At the r2SCAN + spin-orbit coupling level, conduction-band electrons in ordered Mg₀.₂₅Cd₀.₇₅O (#215) (remark: The undoped crystal's own electrons and holes change the coefficient by 10 μV/K or more up to 10¹⁸ per cm³ at 900 K, and the second set's often at heavier doping and lower temperature too. Those values hang on the gap, and on giving electrons and holes the same relaxation time. r2SCAN usually makes a gap too narrow. HSE06 gives these bands a gap of 1.83 eV) shows a Seebeck coefficient at 300 K (doping 1e+18 per cm³) of -278 μV/K, a Seebeck coefficient at 300 K (doping 1e+19 per cm³) of -111 μV/K and a Seebeck coefficient at 300 K (doping 1e+20 per cm³) of -32 μV/K.
At the r2SCAN + spin-orbit coupling level, positive charge carriers (holes) in 2-manganese tetraphosphide (#2) (remark: The undoped crystal's own electrons and holes change the coefficient by 10 μV/K or more up to 10¹⁸ per cm³ at 600 K and up to 10²⁰ at 900 K, and the second set's often at heavier doping and lower temperature too. Those values, of which some even have their sign reversed, hang on the gap, and on giving electrons and holes the same relaxation time. r2SCAN usually makes a gap too narrow. HSE06 gives these bands a gap of 1.52 eV) shows a Seebeck coefficient at 300 K (doping 1e+18 per cm³) of 574 μV/K, a Seebeck coefficient at 300 K (doping 1e+19 per cm³) of 378 μV/K, a Seebeck coefficient at 300 K (doping 1e+20 per cm³) of 199 μV/K and a Seebeck coefficient at 300 K (doping 1e+21 per cm³) of 100 μV/K.
According to r2SCAN + spin-orbit coupling, conduction-band electrons in elpasolite Cs₂NaErF₆ has a Seebeck coefficient at 300 K (doping 1e+18 per cm³) of -392 μV/K, a Seebeck coefficient at 300 K (doping 1e+19 per cm³) of -202 μV/K and a Seebeck coefficient at 300 K (doping 1e+20 per cm³) of -63 μV/K.
At the HSE06 + spin-orbit coupling level, electrons in Zn2GeF6 (P-31m) shows a Seebeck coefficient at 300 K (doping 1e+18 per cm³) of -437 μV/K, a Seebeck coefficient at 300 K (doping 1e+19 per cm³) of -244 μV/K, a Seebeck coefficient at 300 K (doping 1e+20 per cm³) of -86 μV/K and a Seebeck coefficient at 300 K (doping 1e+21 per cm³) of -22 μV/K.